First-principles data

| Crystal | Space group | Case | Method | Remark | Result |
|---|---|---|---|---|---|
| HZO | Pc | defect pair of Mg on the Hf site and Ta on the Hf site, polar orthorhombic phase, Hf and Zr in alternate (001) planes, charge -2, spin 1/2, about C1 symmetry, nucleus: Zr with 7 O at 2.04 to 2.27 Å, 3.41 Å from the atom with the most spin | r2SCAN on HSE06 geometries | not checked against measurements | quadrupolar coupling constant of ⁹¹Zr -20.3 MHz |
| amorphous In-Ga-O with In:Ga = 3:1 | - | nearest metal to an H on metal at an O vacancy holding one H (charge -1; with two electrons trapped on metals) | LAK ΔSCF on r2SCAN geometries | not checked against measurements; a learned potential made the glass; without the cell's charged background, about 0.2 eV higher per unit of positive charge; most sites may ionize in a larger cell; some sites aren't minima in HSE06; most sites are probably less stable than at charge +1 | mean In 3d core-level binding-energy shift over 7 In sites (relative to the In mean in the defect-free film) -0.02 eV; In 3d XPS binding-energy shift from the element's average in the defect-free film (lowest of 7 sites occupied by In) -0.54 eV; highest indium 3d binding-energy shift among the 7 sites occupied by indium, with that element's mean in the defect-free film taken as zero 0.53 eV; average In 3d binding energy of the 3 sites bonded to 4 O and 1 H minus the average for In in the defect-free film 0.01 eV; average In 3d binding energy of the 4 sites bonded to 5 O and 1 H minus the average for In in the defect-free film -0.04 eV |
| cubic purple plague | Fm-3m | unsupported (100) film with a thickness of 0.5 nm, made, 3 atomic layers thick, Al-terminated top and bottom, current in the [011] direction at 300 K | PBEsol + non-self-consistent spin-orbit coupling on rescaled r2SCAN geometries | not checked against measurements | ballistic conductance per unit width at E − EF = -0.2 eV 5.45 G₀/nm; ballistic conductance per unit width at E − EF = -0.1 eV 5.68 G₀/nm; ballistic conductance per unit width at E − EF = +0.1 eV 6.49 G₀/nm; ballistic conductance per unit width at E − EF = +0.2 eV 6.63 G₀/nm |
| cubic gallium arsenide | F-43m | As_Ga at the As core of the vacancy-type Frank partial, b = 1/3⟨111⟩, ξ = ⟨110⟩, SF plane (111), best core geometry from the search, supercell length 16.0 Å per defect along the line | DFT (r2SCAN) | not checked against measurements | bulk defect level (+2/+1) above Ev 0.22 eV; bulk defect level (+1/0) above Ev 0.61 eV |